Simulation summary

Si dangling bond with two Si and one O back bonds near the Si(001)/HfO₂ interface, 0.4 Å into the Si from interface 1, the upper (001) face of Si against HfO2, total charge 0, reaction: Si• + HCl → Si-Cl + H; LC-ωPBE (remark: one path at one site in one model; the released atom ends up bonded, not free; an end point may not be fully relaxed; more than one step, with one saddle converged; the path dips below its start; not checked against measurements); E_a (forward): 0.26 eV
intact Si-O bond near the Al₂O₃/4H-SiC interface on the (0001) face, 0.0 Å into the amorphous Al2O3 from interface 1, the Si face, (0001), of 4H-SiC against Al2O3, total charge 0, reaction: Si-O + H2 → Si-H + H-O; r²SCAN (remark: one path at one site in one model; not checked against measurements); E_a (forward): 2.44 eV; back-reaction barrier, E_b,rev: 1.18 eV; reaction energy: 1.26 eV
a Ge dangling bond (backed by three Ge) near the interface of GeO2 on Ge(001), 1.5 Å into the Ge from interface 2, total charge 0, reaction: Ge-H + H2O → Ge-OH + H2; HISS (remark: one path at one site in one model; not checked against measurements); E_a (forward): 2.18 eV
threefold-coordinated Ga with a dangling bond, bonded to two As and one O, near the interface of Al₂O₃ on the cation-terminated In₀.₅Ga₀.₅As(001) surface, 0.5 Å into the In0.5Ga0.5As from interface 1, the upper cation-terminated (001) face of In0.5Ga0.5As against Al2O3, total charge 0, reaction: Ga-H → H in one of that atom's back bonds; HSE06 (remark: one path at one site in one model; the bonds that change differ from those named; not checked against measurements); E_a (forward): 1.40 eV; back-reaction barrier, E_b,rev: 0.10 eV; reaction energy: 1.30 eV
an O vacancy near the interface of orthorhombic HfO2(100) on amorphous SiO2, 5.0 Å into the amorphous SiO2 from interface 1, total charge 0, reaction: Si-Si + a free H atom → Si• + H-Si, or a bridge of H; RPBE (remark: one path at one site in one model; an end point may not be fully relaxed; may include a change elsewhere in the stack; the start is hardly a minimum; not checked against measurements); E_a (forward): 0.04 eV; reaction energy: -1.37 eV
regular near-interface Si–Si bond in SiO₂/Si₀.₇₅Ge₀.₂₅(001) (Si₀.₇₅Ge₀.₂₅ pseudomorphic to Si), 1.5 Å into the Si0.75Ge0.25 from interface 1, total charge +1, reaction: Si-H-Si → Si-Si + H on a nearby anion; HSE06 (remark: one path at one site in one model; not checked against measurements); E_a (forward): 1.88 eV; back-reaction barrier, E_b,rev: 1.63 eV; reaction energy: 0.25 eV
a Ge dangling bond (backed by three Ge) near the interface of SiO2 on Ge(001), 1.1 Å into the Ge from interface 2, total charge 0, reaction: Ge• + HF → Ge-F + H; RPBE (remark: one path at one site in one model; a route with other bond changes is lower; not checked against measurements); E_a (forward): 2.32 eV; back-reaction barrier, E_b,rev: 0.24 eV
oxygen vacancy near the a-La₂O₃/a-SiO₂ interface, 1.5 Å into the amorphous La2O3 from interface 2, total charge +1, reaction: H in the O vacancy → the vacancy + H on a nearby anion; r²SCAN (remark: one path at one site in one model; may include a change elsewhere in the stack; a lower spin state wasn't relaxed; not checked against measurements); E_a (forward): 2.66 eV; back-reaction barrier, E_b,rev: 0.63 eV; reaction energy: 2.03 eV
In dangling bond on an In atom backed by two As and two O, near the interface of Al₂O₃ with In-terminated InAs(001), 1.0 Å into the InAs from interface 1, the upper cation-terminated (001) face of InAs against Al2O3, total charge 0, reaction: In-H → bare In + H in a nearby bond; HSE06 (remark: one path at one site in one model; the bonds that change differ from those named; an end point may not be fully relaxed; more than one step, with one saddle converged; the path dips below its start; HSE06 and r2SCAN have different tops; not checked against measurements); E_a (forward): 1.03 eV
an O vacancy near the interface of SiO2 on Si(001) (model 3), 0.9 Å into the Si from interface 1, total charge 0, reaction: Si-Si + H2 → Si-H + H-Si; r²SCAN (remark: one path at one site in one model; not checked against measurements); E_a (forward): 1.48 eV; back-reaction barrier, E_b,rev: 2.03 eV; reaction energy: -0.55 eV
O vacancy near the interface of an amorphous Al₂O₃ layer on a MoS₂ monolayer, 2.1 Å into the amorphous Al2O3 from interface 1, total charge 0, reaction: the O vacancy + H2 → 2 H on its cations; HSE06+D3(BJ) (remark: one path at one site in one model; may include a change elsewhere in the stack; not checked against measurements); E_a (forward): 0.55 eV; back-reaction barrier, E_b,rev: 1.53 eV; reaction energy: -0.98 eV
oxygen vacancy near the interface between amorphous Al₂O₃ and SnO(001), 1.7 Å into the amorphous Al2O3 from interface 1, total charge +1, reaction: H in the O vacancy → the vacancy + H on a nearby anion; HSE06+D3(BJ) (remark: one path at one site in one model; not checked against measurements); E_a (forward): 2.22 eV
O vacancy near the interface of SiO₂ on the polar faces of 4H-SiC, 2.6 Å into the amorphous SiO2 from interface 2, the C face, (000-1), of 4H-SiC against SiO2, total charge 0, reaction: Si-Si + H2 → Si-H + H-Si; HISS (remark: one path at one site in one model; not checked against measurements); E_a (forward): 2.10 eV; back-reaction barrier, E_b,rev: 3.89 eV; reaction energy: -1.80 eV
Si dangling bond with two Si and one O back bonds near the Si(001)/HfSiO₄ interface, 0.6 Å into the Si from interface 2, the lower (001) face of Si against HfSiO4, total charge 0, reaction: Si-F + H2O → Si-OH + HF; HISS (remark: one path at one site in one model; not checked against measurements); E_a (forward): 2.10 eV; back-reaction barrier, E_b,rev: 1.09 eV; reaction energy: 1.01 eV
threefold-coordinated Ga atom with one dangling bond and three N neighbours, near the interface between SiO₂ and the polar faces of Al₀.₂₅Ga₀.₇₅N, 0.6 Å into the Al0.25Ga0.75N from interface 1, the metal face, (0001), of Al0.25Ga0.75N against SiO2, total charge 0, reaction: among the atoms of Ga-Cl + H2O, a step that breaks Al-Cl and forms Al-O; HSE06 (remark: one path at one site in one model; a more direct path may be much lower; the reactants have a lower arrangement; not checked against measurements); E_a (forward): 0.32 eV
an O dangling bond (backed by two Hf) near the interface of amorphous HfO2 on monolayer MoS2, 1.5 Å into the amorphous HfO2 from interface 2, total charge 0, reaction: O-H + H′2 → O-H′ + HH′; HISS (remark: one path at one site in one model; may include a change elsewhere in the stack; not checked against measurements); E_a (forward): 2.13 eV; back-reaction barrier, E_b,rev: 1.85 eV; reaction energy: 0.28 eV